DFT results

| Crystal | Case | Functional | Remark | ⁶⁷Zn quadrupolar coupling constant C_Q [MHz] |
|---|---|---|---|---|
| non-crystalline InGaZnO4 | Zn atom (bonded to 4 O; 2.83 Å from the defect) at an O vacancy (charge 0; the missing O was bonded to 1 In and 3 Zn; nearest metals Zn at 1.6 Å, In at 1.7 Å, Zn at 1.8 Å, Zn at 2.8 Å and Zn at 3.3 Å) | HSE06 on r²SCAN geometries | such values missed their lab check; a learned potential made the glass; includes a lasting rearrangement of the glass | -18.4 |